Calculated properties

Within HSE06-D3(BJ)//r2SCAN+rVV10 with a CCSD(T) cluster correction, the etch step (*O)2Si(OH)2 + HCOOH(g) → (*O)Si(OCHO)(OH)2 + *OH (HCOOH breaking the Si-O back bond) on α-quartz SiO$_{2}$(0001) slab at a geminal hydroxyl coverage of 9.7 OH/nm² (simulation box with 1.44 nm² in-plane area) (remark: r2SCAN+rVV10 missed its lab check on barriers) is found to have a forward barrier from the adsorbed state of 2.28 eV, a saddle-point energy relative to the separated-reactant asymptote of 1.71 eV and an energy barrier for the reverse reaction of 0.50 eV.